First-principles data

| crystal | symmetry | case | method | remark | result |
|---|---|---|---|---|---|
| Na₂CoTeO₆ | R3, no. 146 | - | r2SCAN+U | - | density ρ 4.63 g/cc; formation energy ΔEcp relative to the most competing phases 19 meV/atom |
| ReSb₂O₅ | C2, no. 5 | - | GGA-PBEsol | - | density ρ 7.75 g/cc |
| Ba₄Ni₃O₉ | P312, no. 149 | - | r2SCAN+U | the magnetic order is undecided | maximum local magnetic moment 1.68 μ_B; μ0M 0.00 T; energy of the lowest non-ferromagnetic order relative to the ferromagnetic state 0.0 meV per magnetic atom |
| BaFe2PdO5 | Pmma | - | r2SCAN+U | - | density ρ 5.09 g/cc |
| CaMgF₄ | I4₁/a, no. 88 | - | r²SCAN | - | cell volume per atom 12.4 Å³/atom |
| MgZrS₂ | P3m1, no. 156 | - | r²SCAN | - | incompressibility 110 GPa |
| PbThF₆ | Pc, no. 7 | - | r2SCAN+rVV10 | - | formation energy ΔEcp relative to the most competing phases -41 meV/atom |
| Pd₄Au₃Zn₃Sn₂ | P3̄m1, no. 164 | without spin polarization | r²SCAN | - | density ρ 12.31 g/cc; cohesive energy Ec 3.47 eV atom⁻¹; electronic DOS g(EF) 0.315 per eV per atom |
| Ta3W3B2P4 | Amm2 | no spin | GGA-PBE | - | density ρ 12.47 g/cc; cohesive energy Ec 6.94 eV atom⁻¹; electronic DOS g(EF) 0.40 per eV per atom |
| Rb₂LiAlF₆ | Fm3̄m, no. 225 | - | HSE | - | computed minimum direct band gap 10.14 eV |
| Li2BaSi2N4 | P2/m | - | HSE | - | cell volume per atom 14.2 Å³/atom |
| BiAl(BO₃)₂ | R3̄, no. 148 | - | r²SCAN | - | elastic shear modulus 81 GPa; E-modulus 210 GPa |